Computed values

When O vacancy near the amorphous HfO₂/amorphous In₃GaZn₂O₈ interface (z = 0.4 Å into a-HfO₂ (z = 0 at interface 1), bonding neighbors: 2 Hf, 1 In, 1 Zn) is calculated with DFT (r2SCAN) (remark: one site in one model; a metastable level in HSE06; the same calculation in HSE06 missed its lab check), the transition level above valence band of amorphous In3GaZn2O8 (+1/0) is 0.88 eV.
When substitutional tungsten (W_In) near the interface in an amorphous Al₂O₃-on-In₃GaZn₂O₈ stack, both layers amorphous (z = 0.3 Å into amorphous In₃GaZn₂O₈, with z = 0 at interface 1) is calculated with HISS (remark: one site in one model; one charge is only metastable; the glass itself may hold the carrier; the same calculation in HSE06 missed its lab check), the transition level above valence band of amorphous In3GaZn2O8 (+3/+2) is 3.36 eV, the transition level above valence band of amorphous In3GaZn2O8 (+3/+1) is 3.64 eV and the transition level above valence band of amorphous In3GaZn2O8 (+2/+1) is 3.92 eV.